InGaZnO4 in a low-density amorphous state at 4.75 g/cm³, O atom (bonded to 2 In, 1 Ga and 1 Zn; 3.58 Å from the defect) at interstitial H (charge -1; as a hydroxyl; nearest metals Ga at 2.4 Å, Zn at 2.6 Å, In at 2.8 Å, Zn at 3.3 Å and Zn at 3.4 Å) by DFT (r2SCAN) (remark: not checked against measurements; a learned potential made the glass; metals trap two of the electrons, and in HSE06 such forms are almost never as stable as charge +1; includes a lasting rearrangement of the glass; without the cell's charged background, about 0.2 eV higher per unit of positive charge; with the core hole its sign may differ) => initial-state O 1s core-level binding energy shift relative to the O average in the defect-free film -0.27 eV, initial-state ΔBE(O 1s) vs. the same atom without the defect -0.21 eV